DFT results

1. tungsten molybdenum sulfide (WMoS4), two-dimensional (2D) nanosheet, -2% in-plane uniaxial strain perpendicular to the shortest lattice vector: MS2 ionization potential 5.99 eV
2. HfPtS2Se2, two-dimensional (2D) nanosheet: PBEsol ionization potential 5.48 eV
3. hafnium selenide (HfSe2), two-dimensional (2D) nanosheet, constrained to the HfS2 lattice: r2SCAN ionization potential 5.53 eV
4. BaSn3O4, sheet, on the lattice of PbSn3O4: PBEsol (remark: doubtful) ionization potential 5.50 eV